Computed values

Q: What does r2SCAN meta-GGA give for PtAuZn<sub>6</sub> in No. 12?
A: The ratio of absorption cross-section to particle volume for a small sphere suspended in water at wavelengths of 400 to 700 nm is 15 μm²/μm³ and the ratio of absorption cross-section to particle volume for a small sphere suspended in water at wavelengths of 700 to 1350 nm is 2.8 μm²/μm³.

Task: estimate the r2SCAN meta-GGA result for Hf<sub>2</sub>BBi in No. 166.
Answer: ratio of absorption cross-section to particle volume for a small sphere suspended in water at wavelengths of 400 to 700 nm 15 μm²/μm³ and ratio of absorption cross-section to particle volume for a small sphere suspended in water at wavelengths of 700 to 1350 nm 4.3 μm²/μm³

Task: estimate the r2SCAN meta-GGA result for Ti<sub>2</sub>Pd<sub>4</sub>Au<sub>3</sub> in No. 12.
Answer: ratio of absorption cross-section to particle volume for a small sphere suspended in water at wavelengths of 400 to 700 nm 8.5 μm²/μm³ and ratio of absorption cross-section to particle volume for a small sphere suspended in water at wavelengths of 700 to 1350 nm 3.6 μm²/μm³

Q: What does r2SCAN meta-GGA give for Pd<sub>5</sub>Cu<sub>4</sub>Al in No. 123?
A: The ratio of absorption cross-section to particle volume for a small sphere suspended in water at wavelengths of 400 to 700 nm is 21 μm²/μm³ and the ratio of absorption cross-section to particle volume for a small sphere suspended in water at wavelengths of 700 to 1350 nm is 4.2 μm²/μm³.

Task: estimate the r2SCAN meta-GGA result for Ir<sub>3</sub>Te<sub>4</sub>Se<sub>2</sub> in No. 12.
Answer: ratio of absorption cross-section to particle volume for a small sphere suspended in water at wavelengths of 400 to 700 nm 8.4 μm²/μm³ and ratio of absorption cross-section to particle volume for a small sphere suspended in water at wavelengths of 700 to 1350 nm 3.0 μm²/μm³

Q: What does r2SCAN meta-GGA give for Y<sub>2</sub>CuGa<sub>5</sub> in No. 107?
A: The ratio of absorption cross-section to particle volume for a small sphere suspended in water at wavelengths of 400 to 700 nm is 11 μm²/μm³ and the ratio of absorption cross-section to particle volume for a small sphere suspended in water at wavelengths of 700 to 1350 nm is 3.1 μm²/μm³.

Q: What does r2SCAN meta-GGA give for Sr<sub>3</sub>Pd<sub>2</sub>Ag<sub>3</sub> in No. 63?
A: The ratio of absorption cross-section to particle volume for a small sphere suspended in water at wavelengths of 400 to 700 nm is 30 μm²/μm³ and the ratio of absorption cross-section to particle volume for a small sphere suspended in water at wavelengths of 700 to 1350 nm is 8.1 μm²/μm³.

Q: What does r2SCAN meta-GGA give for NbSiAs in P4/nmm?
A: The ratio of absorption cross-section to particle volume for a small sphere suspended in water at wavelengths of 400 to 700 nm is 6.3 μm²/μm³ and the ratio of absorption cross-section to particle volume for a small sphere suspended in water at wavelengths of 700 to 1350 nm is 3.6 μm²/μm³.

Q: What does r2SCAN meta-GGA give for In5Sn4Bi in P4/mmm?
A: The ratio of absorption cross-section to particle volume for a small sphere suspended in water at wavelengths of 400 to 700 nm is 4.9 μm²/μm³ and the ratio of absorption cross-section to particle volume for a small sphere suspended in water at wavelengths of 700 to 1350 nm is 1.6 μm²/μm³.

Task: estimate the r2SCAN meta-GGA result for tetragonal Ni<sub>12</sub>P<sub>5</sub>.
Answer: ratio of absorption cross-section to particle volume for a small sphere suspended in water at wavelengths of 400 to 700 nm 19 μm²/μm³ and ratio of absorption cross-section to particle volume for a small sphere suspended in water at wavelengths of 700 to 1350 nm 5.3 μm²/μm³

Task: estimate the r2SCAN meta-GGA result for Ru<sub>2</sub>AgZn<sub>9</sub> in No. 123.
Answer: ratio of absorption cross-section to particle volume for a small sphere suspended in water at wavelengths of 400 to 700 nm 15 μm²/μm³ and ratio of absorption cross-section to particle volume for a small sphere suspended in water at wavelengths of 700 to 1350 nm 4.6 μm²/μm³

Q: What does r2SCAN meta-GGA give for Hf6CoBi2 in P-62m?
A: The ratio of absorption cross-section to particle volume for a small sphere suspended in water at wavelengths of 400 to 700 nm is 14 μm²/μm³ and the ratio of absorption cross-section to particle volume for a small sphere suspended in water at wavelengths of 700 to 1350 nm is 4.6 μm²/μm³.

Task: estimate the r2SCAN meta-GGA result for Pd5Pt2Zn4 in C2/m.
Answer: ratio of absorption cross-section to particle volume for a small sphere suspended in water at wavelengths of 400 to 700 nm 20 μm²/μm³ and ratio of absorption cross-section to particle volume for a small sphere suspended in water at wavelengths of 700 to 1350 nm 4.7 μm²/μm³

Task: estimate the r2SCAN+rVV10 result for lutetium tritelluride in No. 63.
Answer: ratio of absorption cross-section to particle volume for a small sphere suspended in water at wavelengths of 400 to 700 nm 22 μm²/μm³ and ratio of absorption cross-section to particle volume for a small sphere suspended in water at wavelengths of 700 to 1350 nm 1.8 μm²/μm³

Q: What does r2SCAN meta-GGA give for BaCuTe2S4 in I-42m?
A: The ratio of absorption cross-section to particle volume for a small sphere suspended in water at wavelengths of 400 to 700 nm is 20 μm²/μm³ and the ratio of absorption cross-section to particle volume for a small sphere suspended in water at wavelengths of 700 to 1350 nm is 6.8 μm²/μm³.

Q: What does r2SCAN meta-GGA give for Pr<sub>12</sub>Re<sub>5</sub>C<sub>15</sub> in No. 189?
A: The ratio of absorption cross-section to particle volume for a small sphere suspended in water at wavelengths of 400 to 700 nm is 12 μm²/μm³ and the ratio of absorption cross-section to particle volume for a small sphere suspended in water at wavelengths of 700 to 1350 nm is 3.6 μm²/μm³.